DFT results

formula; space group; case; theory; remark; result; experiment
Na2PdO2; Immm; -; HSE06+D3; -; "calculated least direct gap 3.94 eV; density 4.78 g/cm³; energy above competing phases -99 meV/atom"; Na2PdO2 (orthorhombic): density = 4.6 g/cm³ (X-ray density, X-ray diffraction)
Na2SiO3; Cmc21; -; HSE06; -; calculated band gap 5.8 eV; -
AgCd2GaS4; Pmn21; -; HSE06, with r2SCAN's spin-orbit correction; -; calculated band gap in the photodiode 2.21 eV; -
Rb2BaO2; P21/c; -; BSE on r2SCAN; -; "linear dichroism of the O K edge 1.14 Mb; depth of the O K edge's first peak under the conduction band by the Bethe-Salpeter equation 0.2 eV"; -
As2Bi2K5; C2/m; -; r2SCAN+rVV10; -; "spin polarisation of the current, negative for the minority spin 0.00 %; root-mean-square Fermi velocity 2.98 10⁵ m/s; lowest plasma frequency of any direction 0.44 eV; resistivity times mean free path 107.1 10⁻¹⁶ Ω m²; resistivity times mean free path, along the best axis 42.8 10⁻¹⁶ Ω m²; resistivity times mean free path, along the worst axis 669.3 10⁻¹⁶ Ω m²"; -
Cl7F3Sb2; C2; -; r2SCAN+D4; -; volume 26 Å³ per atom; -
KO8Ta3; P21/c; -; r2SCAN; -; electronic permittivity by r2SCAN 4.45; -
In3Pt2Y3; P-62m; -; r2SCAN+rVV10; -; bulk modulus 92 GPa; -
YInO3; P63cm; -; r2SCAN; -; energy of formation -2.9 eV per atom; -
Sc2Mo; I4/mmm; wavelength: 633, thickness: 10; PBEsol, for the best-conducting or the mean polarisation; above a zero of ε1 at 3.09 eV that is too damped to count; energy of the lowest plasmon for the best-conducting or the mean polarisation 11.53 eV; -
Ga2Se5; C2/m; -; r2SCAN+D4; -; "shear modulus 15 GPa; Young's modulus 36 GPa"; -
CsErHgSe3; Cmcm; -; HSEsol, of the electrons alone, at long wavelengths; -; "birefringence 0.408; refractive index 2.345"; -
phenacite-type germanium nitride; -; -; r2SCAN; -; lattice thermal conductivity in its best direction at 300 K by the Boltzmann equation in r2SCAN 104.79 W/(m K); -
CdTe3Zn2; Cc; -; r2SCAN+rVV10; -; energy of formation -0.5 eV per atom; -
Pt4Au5; I4/mmm; -; r2SCAN; -; "width of the hyperbolic range of photon energy 0.00 eV; chroma C* 4; lightness L* 84; redness a* 0.00; yellowness b* 4; least plasma energy over polarisations 6.00 eV"; -
trirutile nickel antimonate; -; -; r2SCAN+U; -; "strength of the strongest infrared line 1951 km/mol per formula unit; strength per volume of all the infrared lines 62.61 km/mol per Å³; share of the strongest infrared line in the strength of all 31 %; highest vibration at Γ, without the longitudinal shift 797 cm⁻¹"; -
HfTaTc2; Fm-3m; -; r2SCAN; -; energy of formation -0.6 eV per atom; -
boron suboxide; R-3m; -; r2SCAN; -; bulk modulus 237 GPa; bulk modulus = 181 GPa
HfNNb; P4/nmm; -; r2SCAN; -; energy of formation -1.2 eV per atom; -
Tl3AsSe4; Pnma; -; r2SCAN, on the structure from HSEsol; -; electronic permittivity in r2SCAN 8.94; -
Ag3In2; P-3m1; (11-20) surface; r2SCAN; -; work function 4.2 eV; -
K4O5Re; I4; -; r2SCAN; -; volume 18 Å³ per atom; -
stannite-type copper zinc germanium selenide; -; temperature: 300; Boltzmann equation in the hybrid HSE06; -; "mean lattice thermal conductivity at 300 K by the Boltzmann equation in HSE06 5.85 W/(m K); lattice thermal conductivity in its worst direction at 300 K by the Boltzmann equation in HSE06 5.35 W/(m K); ratio of the best direction's lattice thermal conductivity to the worst's at 300 K by the Boltzmann equation in HSE06 1.14; mean width of the phonons, as a share of their frequency, at 300 K by the Boltzmann equation in HSE06 2.50 %; share of the lattice thermal conductivity that is tunnelling between modes at 300 K by the Boltzmann equation in HSE06 2.00 %"; Cu2ZnGeSe4 (phase not stated): thermal conductivity = 3.21 W/(m K) (300 K)
Ca2MoO5; C2; -; r2SCANh; -; "calculated least direct gap 4.28 eV; calculated band gap with spin-orbit coupling 4.18 eV; density 3.55 g/cm³; energy above competing phases 73 meV/atom"; -